Task: estimate the PBEsol result for alpha-Al (partner: sapphire(0001)).
Answer: PBEsol work of adhesion on sapphire(0001) 0.76 J m⁻²

Task: estimate the PBEsol result for Zr2MoPd in No. 225 (partner: sapphire(0001), face: (1 1 1)).
Answer: PBEsol work of adhesion on sapphire(0001) 2.80 J m⁻²